[r2SCAN] P2Sn2Ti5 (Cmce): unscreened plasma frequency = 1.89 eV, root mean square (RMS) electron velocity on the Fermi surface = 2.66 ×10⁵ m/s, product of resistivity and mean free path = 39.8 ×10⁻¹⁶ Ω m², smallest principal plasma frequency = 1.84 eV, maximum Drude plasma frequency = 1.93 eV, resistivity scaling figure of merit ρλ for the best axis = 37.2 ×10⁻¹⁶ Ω m²
[r2SCAN] AsGaOSr (P63mc): ⟨q_Bader⟩(Sr) = 1.56 e, ⟨q_Bader⟩(Ga) = 1.02 e, ⟨q_Bader⟩(As) = -1.15 e, ⟨q_Bader⟩(O) = -1.42 e
[r2SCAN] CuF6Zn (R-3): PDOS(EF) of copper 3d orbitals per eV per atom of Cu = 0.43, PDOS(EF) of zinc 3d orbitals per eV per atom of Zn = 0.23, PDOS(EF) of fluorine 2p orbitals per eV per atom of F = 0.22
[r2SCAN] Sc2Pt2InGa3 (Cm): In 5p PDOS per atom integrated over occupied states = 2.3, In 5p-band center vs. EF (occupied states) = -3.42 eV, Ga 4s PDOS per atom integrated over occupied states = 1.1, Ga 4s-band center vs. EF (occupied states) = -7.04 eV, Ga 4p PDOS per atom integrated over occupied states = 2.4, Ga 4p-band center vs. EF (occupied states) = -3.46 eV
[r2SCAN+rVV10] AuGdPbTe3 (Cmcm), 155Gd Mössbauer spectroscopy: δ(Gd) relative to the SmPd3 source = 0.60 mm/s, Gd quadrupole coupling constant = -2.79 mm/s, Vzz(Gd) = -6.33 ×10²¹ V/m², Gd quadrupolar asymmetry parameter ηQ = 0.55
[r2SCAN] Ti2Co (Fd-3m): magnetization M = 0.0 μ_B/atom
[HSE06] In2NiO6Ti (R3): theoretical direct gap Eg^dir = 3.91 eV
[r2SCAN] HfMgPdZn (F-43m): compression modulus = 118 GPa
[r2SCAN] Ca3Pd7Ga4 (C2/m): DOS(EF) = 0.27 per eV per atom
[r2SCAN+rVV10] Co(C2H8N2)(C2O4) (P-1): atomic volume = 8 Å³ per atom
[r2SCAN] LaPt5Sn2 (Immm): theoretical energy gap including spin-orbit interaction = 0.00 eV
[HSE06] C9H16B9NO (P-1): theoretical energy gap = 3.8 eV
[r2SCAN shifted to the HSE06 gap] GaKS2 (C2/c): static index of refraction (electronic only) = 2.05, high-frequency dielectric constant = 4.19, RI at 589 nm = 2.11, long-wavelength birefringence = 0.018, Δn at 589 nm = 0.025, reciprocal dispersive power = 22
[r2SCAN+rVV10] BaSSe2Ti (P4/mmm): unscreened plasma frequency = 1.43 eV, root mean square (RMS) electron velocity on the Fermi surface = 2.96 ×10⁵ m/s, product of resistivity and mean free path = 78.4 ×10⁻¹⁶ Ω m², smallest principal plasma frequency = 1.42 eV, maximum Drude plasma frequency = 1.47 eV, resistivity scaling figure of merit ρλ for the best axis = 76.8 ×10⁻¹⁶ Ω m²
[r2SCAN] Ti4SnSiC2 (P-6m2): Im ε_inter at ħω = 0.5 eV = 41, Im ε_inter at ħω = 0.75 eV = 28, Im ε_inter at ħω = 1 eV = 28, Im ε_inter at ħω = 1.25 eV = 21, Im ε_inter at ħω = 1.5 eV = 19, Im ε_inter at ħω = 2 eV = 17
[r2SCAN] Hf2MgRh3 (P4/mmm): average Bader volume of Mg = 5.6 Å3, average Bader volume of Hf = 12.8 Å3, average Bader volume of Rh = 22.7 Å3